Calculated properties

Formula	Symmetry	System	Method	Remark	Result
In₄Al₂Sb₃As₃	P-4m2, no. 115	(001) biaxial strain, ε = +1.2%	PET-OMat-S (machine-learned potential)	-	E_strain 1.787 meV per atom; mean in-plane stress (negative in compression) 0.753 GPa
TiSe₃	Cmcm, no. 63	(010) biaxial strain, ε = +1.2%	r2SCAN+D3(BJ)	-	E_strain 2.323 meV per atom; mean in-plane stress (negative in compression) 1.519 GPa
C₁₀HgMn₂O₁₀	P-1, no. 2	(010) biaxial strain, ε = +1.5%	r2SCAN+rVV10	-	E_strain 0.436 meV per atom; mean in-plane stress (negative in compression) 0.323 GPa
BC8 Si	-	+1.2% uniaxial strain parallel to [001]	DFT (PBEsol)	-	E_strain 1.331 meV per atom; uniaxial tensile stress (negative in compression) 1.967 GPa
Y₂Ni₄AlSi₃	P-4m2, no. 115	(001) biaxial strain, ε = +0.8%	BEEF-vdW	-	E_strain 0.927 meV per atom; mean in-plane stress (negative in compression) 1.331 GPa
Ta₂O₅	C2/m, no. 12	+2.4% [100] uniaxial strain, lateral dimensions fixed	SevenNet-l3i5 (machine-learned potential)	-	E_strain 5.227 meV per atom; uniaxial tensile stress (negative in compression) 3.722 GPa
Hf₂TiIrO₈	C2/m, no. 12	(001) biaxial strain, ε = -3%	MACE-MPA-0 (machine-learned potential)	-	E_strain 16.34 meV per atom; mean in-plane stress (negative in compression) -7.206 GPa
Ag₃AsO₄	R3c, no. 161	+1% uniaxial strain parallel to [11-20]	HSE06 hybrid DFT	doubtful	E_strain 0.143 meV per atom; uniaxial tensile stress (negative in compression) 0.488 GPa
HfFe₆Ge₆	P6/mmm, no. 191	(10-10) biaxial strain, ε = -0.8%	PET-OMat-S (machine-learned potential)	-	E_strain 1.323 meV per atom; mean in-plane stress (negative in compression) -1.908 GPa
SrZrO3	Pnma	+2% biaxial strain in the (100) plane	PET-OMat-S (machine-learned potential)	-	E_strain 9.476 meV per atom; mean in-plane stress (negative in compression) 5.205 GPa
BeAg₂SnSe₄	I-42m, no. 121	biaxially strained by +2% in the (001) plane, cell otherwise fixed	r2SCAN meta-GGA	-	E_strain 6.733 meV per atom; mean in-plane stress (negative in compression) 2.162 GPa
CuPTe₃	P4₂/mnm, no. 136	(001) biaxial strain, ε = -0.75%	MACE-MPA-0 (machine-learned potential)	-	E_strain 0.188 meV per atom; mean in-plane stress (negative in compression) -0.138 GPa
Ruddlesden-Popper Ba2ZrO4	I4/mmm	+1.5% shear strain between [001] and [100]	DFT-LDA	-	E_strain 0.554 meV per atom; shearing stress (τ) 0.731 GPa
C₄H₆Cl₁₀Ge₄	P-1, no. 2	+1% [010] uniaxial strain, lateral dimensions fixed	MACE-MPA-0+D3(BJ) (machine-learned potential)	-	E_strain 0.081 meV per atom; uniaxial tensile stress (negative in compression) 0.131 GPa
K₂TaCl₆	Fm-3m, no. 225	biaxially strained by +1% in the (110) plane, cell otherwise fixed	SevenNet-l3i5 (machine-learned potential)	-	E_strain 0.471 meV per atom; mean in-plane stress (negative in compression) 0.249 GPa
monoclinic ZnWO₄	-	-1% uniaxial strain parallel to [001]	SevenNet-0 (machine-learned potential)	-	E_strain 0.587 meV per atom; uniaxial tensile stress (negative in compression) -1.630 GPa
In₃Ga₄P₃Sb₄	R3m, no. 160	+2.25% [0001] uniaxial strain, lateral dimensions fixed	r2SCAN meta-GGA	-	E_strain 5.164 meV per atom; uniaxial tensile stress (negative in compression) 2.653 GPa
InBi4Se7	P-3m1	+2% biaxial strain in the (0001) plane, other dimensions held	GFN1-xTB (tight binding)	-	E_strain 6.375 meV per atom; mean in-plane stress (negative in compression) 1.963 GPa
ZrTi₂MoN₄	R3m, no. 160	biaxially strained by -1.5% in the (0001) plane, cell otherwise fixed	r2SCAN meta-GGA	-	E_strain 10.19 meV per atom; mean in-plane stress (negative in compression) -10.39 GPa
RbAuF6	R-3	+1% biaxial strain in the (0001) plane, other dimensions held	r2SCAN meta-GGA	-	E_strain -0.214 meV per atom; mean in-plane stress (negative in compression) 0.485 GPa
Ga₂Al₂NP₃	P3m1, no. 156	-1.5% uniaxial strain parallel to [0001]	MACE-MPA-0 (machine-learned potential)	-	E_strain 2.180 meV per atom; uniaxial tensile stress (negative in compression) -2.536 GPa
C₆H₂F₄O₂	P2₁/c, no. 14	(010) biaxial strain, ε = +2%	PET-MAD-S 1.6+D3(BJ) (machine-learned potential)	-	E_strain 0.913 meV per atom; mean in-plane stress (negative in compression) 0.642 GPa
Fe₂IrRh₃Pt₃	Cm, no. 8	(010) biaxial strain, ε = +1%	SevenNet-l3i5 (machine-learned potential)	not the ground state	E_strain 1.595 meV per atom; mean in-plane stress (negative in compression) 1.814 GPa
Cs₂CoSeSF	Cm, no. 8	+2% uniaxial strain parallel to [11-20]	DFT (PBEsol)	-	E_strain 1.880 meV per atom; uniaxial tensile stress (negative in compression) 1.332 GPa
HfPdSi	Pnma, no. 62	biaxially strained by +3% in the (001) plane, cell otherwise fixed	r2SCAN meta-GGA	-	E_strain 34.22 meV per atom; mean in-plane stress (negative in compression) 10.65 GPa
Ti₃AlN	Pm-3m, no. 221	+2.4% uniaxial strain parallel to [001]	r2SCAN meta-GGA	-	E_strain -0.729 meV per atom; uniaxial tensile stress (negative in compression) 0.350 GPa
CuIn2Bi	R3m	+1.2% biaxial strain in the (0001) plane	r2SCAN meta-GGA	doubtful	E_strain 1.884 meV per atom
Au₆CuAl₂	C2/m, no. 12	biaxially strained by +3.6% in the (001) plane, cell otherwise fixed	EAM (force field)	-	E_strain 32.66 meV per atom; mean in-plane stress (negative in compression) 8.110 GPa
cubic CsPbCl₃	Pm-3m, no. 221	(001) biaxial strain, ε = -1%	vdW-DF-C09	-	E_strain 1.642 meV per atom; mean in-plane stress (negative in compression) -0.779 GPa
CdZn₄Se₄Te	R3m, no. 160	(0001) biaxial strain, ε = +2%	BEEF-vdW	-	E_strain 5.240 meV per atom; mean in-plane stress (negative in compression) 1.657 GPa
Hf2Ge	I4/mcm	-3% uniaxial strain along [110]	r2SCAN+D3(BJ)+SOC	-	E_strain 12.92 meV per atom; uniaxial tensile stress (negative in compression) -7.372 GPa
Ca2Au2Cu3	C2/m	+2.4% uniaxial strain along [001], other dimensions held	SevenNet-0 (machine-learned potential)	-	E_strain 3.187 meV per atom; uniaxial tensile stress (negative in compression) 2.176 GPa